With r2SCAN, we obtain for orthorhombic ordered UGe<sub>1.5</sub>Si<sub>1.5</sub> (Pmmm) a formation energy per atom of -0.28 eV/atom. With r²SCAN+rVV10, we obtain for cubic antimony nitride (P2<sub>1</sub>3) a formation energy per atom of 0.30 eV/atom. With r2SCAN, we obtain for cubic Y<sub>8</sub>VNi<sub>7</sub>Bi<sub>8</sub> (F-43m) a formation energy per atom of -0.67 eV/atom. Calculations on rhombohedral RbMn<sub>4</sub>Se<sub>8</sub> (R-3m) with r²SCAN+U yield a formation energy per atom of -0.67 eV/atom. Calculations on tetragonal lithium carbodiimide (I4/mmm) with r²SCAN+rVV10 yield a formation energy per atom of -0.78 eV/atom. Calculations on ScNiIn (Pmma) with r2SCAN yield a formation energy per atom of -0.53 eV/atom. Calculations on LiC6O5N2H5 (P21/m) with r²SCAN+D4 yield a formation energy per atom of -0.70 eV/atom. With r²SCAN+rVV10, we obtain for half-Heusler HfNiSn (F-43m) a formation energy per atom of -0.70 eV/atom. Calculations on ScInS3 (P21/m) with r²SCAN+rVV10 yield a formation energy per atom of -1.46 eV/atom. With r²SCAN+rVV10, we obtain for orthorhombic CdBeTe<sub>2</sub> (Pna2<sub>1</sub>) a formation energy per atom of -0.47 eV/atom. Calculations on monoclinic MnFe<sub>3</sub>Ni<sub>6</sub> (P2<sub>1</sub>/m) with r2SCAN yield a formation energy per atom of -0.13 eV/atom. Calculations on DyCuW2O8 (P-1) with r2SCAN yield a formation energy per atom of -2.47 eV/atom. Calculations on orthorhombic Ce<sub>2</sub>(CN<sub>2</sub>)NCl (Cmmm) with r2SCAN yield a formation energy per atom of -1.55 eV/atom. Calculations on orthorhombic Sc<sub>2</sub>SbS (Pnma) with r2SCAN yield a formation energy per atom of -1.63 eV/atom. Calculations on monoclinic TaNi<sub>2</sub>Se<sub>2</sub>S (P2<sub>1</sub>/m) with r²SCAN+rVV10 yield a formation energy per atom of -0.65 eV/atom. With r²SCAN+rVV10, we obtain for rhombohedral Nb<sub>3</sub>W(PO<sub>4</sub>)<sub>6</sub> (R3) a formation energy per atom of -2.53 eV/atom.